LDA (VWN) predicts that ordered AgBr0.5Cl0.5 (P4/mmm) (remark: doubtful: it includes the strain energy of another functional's geometry) has an energy of mixing ΔE_mix (reference states: AgCl and AgBr, both in space group Fm-3m) of 6.934 meV atom⁻¹.